Calculated properties

AM05 predicts that Heusler Ru2FeSn has a D(E) averaged from about 0.2 eV below to about 0.2 eV above E_F of 0.667 states/eV per atom, a mean Fermi speed of 3.450 10⁵ m/s, a spin polarization near the Fermi level of 44.96 %, a Hill-averaged shear modulus G_H of 98.28 GPa, a Young's modulus E in the Hill approximation of 257.7 GPa and a second-order elastic constant C11 of 327.5 GPa. LDA gives SnGe6Pb (space group P3m1) (+1.5% biaxial strain in the (0001) plane) a D(E) averaged from about 0.2 eV below to about 0.2 eV above E_F of 0.115 states/eV per atom and a direction-averaged in-plane stress σ_ip (positive for tension) of 1.765 GPa. PBEsol predicts that LuAuGe (space group P63mc) (+1% uniaxial strain along [0001]) (remark: doubtful) has a D(E) averaged from about 0.2 eV below to about 0.2 eV above E_F of 0.155 states/eV per atom. LDA gives rocksalt germanium carbide (space group Fm-3m) a D(E) averaged from about 0.2 eV below to about 0.2 eV above E_F of 0.424 states/eV per atom and a mean Fermi speed of 6.944 10⁵ m/s. r2SCAN predicts that Ni1 Si1 Ta1 (space group F-43m) has a D(E) averaged from about 0.2 eV below to about 0.2 eV above E_F of 0.680 states/eV per atom and a mean Fermi speed of 4.038 10⁵ m/s. PBEsol gives MoC (space group P63/mmc) (at 10 GPa) a D(E) averaged from about 0.2 eV below to about 0.2 eV above E_F of 0.367 states/eV per atom and a mean Fermi speed of 3.695 10⁵ m/s. PBE gives Nb1 Ru5 Ta2 Ti2 (space group P4/mmm) a D(E) averaged from about 0.2 eV below to about 0.2 eV above E_F of 0.621 states/eV per atom. WC gives H2 Li1 Mg1 (space group P4/mmm) (keeping the LiZnH2 lattice) a D(E) averaged from about 0.2 eV below to about 0.2 eV above E_F of 0.205 states/eV per atom and a mean Fermi speed of 6.624 10⁵ m/s.